First-principles data

* ZnIn2SeS3 (space group P2/m, no. 10): r²SCAN+rVV10 exfoliation energy 17.6 meV Å⁻², per-atom exfoliation energy 33 meV/atom, single-layer ionization energy (IE) 6.52 eV, monolayer EA 4.68 eV
* CaSb2O4 (space group C2/m, no. 12), (401) facet, terminated by Sb (out of CaSb) over O (out of SbO2), O, SbO (out of SbO2), Ca (out of CaSb) and O, from the bulk band edges: r²SCAN+rVV10 E_vac − E_CBM 2.04 eV
* HfZrO4 (hafnium zirconate) (space group Pc, no. 7), lanthanum–lanthanum defect pair (La_Hf–La_Zr), an ordered alloy: hybrid DFT (HSE06) (remark: the host may rearrange around La_Hf–La_Zr(+2); the host may rearrange around La_Hf(+2); the host may rearrange around La_Zr(+2)) complex binding energy for Fermi level at the host's own trapped hole's level (positive if bound) 0.65 eV
* CuAlBr4 (cuprous aluminum tetrabromide) (space group P-42c, no. 112), titanium incorporated on the aluminum sublattice (Ti_Al): r²SCAN+rVV10 with HSE06 band edges PL FWHM (300 K, electron capture, initial charge +1) 0.26 eV
* Ag2In2Se3S (space group C2, no. 5), (20-1) facet, terminated by Se over In, Se and In, from the bulk band edges: hybrid DFT (HSE06) VBM depth below vacuum 6.13 eV
* orthorhombic magnesium silicon nitride, magnesium antisite on the silicon site (Mg_Si): r²SCAN with HSE06 band edges (-/2-) double acceptor level above the valence band 2.11 eV, (-/2-) double acceptor level below the conduction band 3.42 eV
* Ca6GaN5 (space group P63/mcm), (10-12) surface, ending in Ca over N, Ca and CaN: DFT (r2SCAN) scalar surface stress ½ Tr f (positive if tensile) 0.3 N/m
* α-quartz silicon dioxide, fluorine–fluorine defect pair (F_O–F_O): hybrid DFT (HSE06) complex binding energy for EF at the VBM (positive if bound) -0.59 eV, complex binding energy for EF at midgap (positive if bound) 0.45 eV, complex binding energy for EF at the CBM (positive if bound) -0.82 eV
* BaNdGaO4 (space group P212121, no. 19), nitrogen incorporated on the oxygen sublattice (N_O), site 4a at 0.16 0.75 0.47: r²SCAN with HSE06 band edges number of unpaired electrons in the +3 charge state 2, number of unpaired electrons in the +2 charge state 1, number of unpaired electrons in the +1 charge state 0.00, number of unpaired electrons in the 0 charge state 1, number of unpaired electrons in the -1 charge state 0.00
* Na6CdCl8 (space group Fm-3m, no. 225), cadmium self-interstitial (Cd_i), in the growth that favours it most: r²SCAN with HSE06 band edges (remark: further charges may be stable) defect formation enthalpy with the Fermi energy at midgap 0.26 eV
* CaVO3 (space group P-1, no. 2), (010) facet, terminated by O over VO, from the bulk band edges: hybrid DFT (HSE06) VBM depth below vacuum 7.42 eV
* Tl4Nb2S11 (space group P-1), (010) surface, ending in S over Tl, S, S, S, Nb and S, from the bulk band edges: r²SCAN+rVV10 VBM depth below vacuum 5.04 eV
* ZrCuSiP (space group P4/nmm, no. 129), dilute As impurity: DFT (r2SCAN) (remark: it replaces P) ΔH_sol at saturation 0.25 eV, relaxation volume ΔV_rel 3.8 Å³ per solute atom
* SrBi6O4(PO4)4 (space group P-1, no. 2), self-trapped hole (STH): DFT (r2SCAN) polaron binding energy 0.52 eV, height of the level above the top of the valence band 1.80 eV, distortion energy E_dist 1.28 eV
* GaP (gallium(III) phosphide), nitrogen–vacancy defect pair (N_P–Va_P): hybrid DFT (HSE06) (remark: N_P–v_P(-3) can rearrange into a lower defect; N_P–v_P can rearrange into a lower defect) (-/3-) transition level above the valence band 1.98 eV, (-/3-) transition level below the conduction band 0.26 eV
* SrSnO3 (space group Cmcm), interstitial Sn: r²SCAN with HSE06 band edges (remark: further charges may be stable) zero-phonon line energy E_ZPL for capture of a hole by the defect with charge +3 2.28 eV, relaxation energy for hole capture in charge state +3 1.90 eV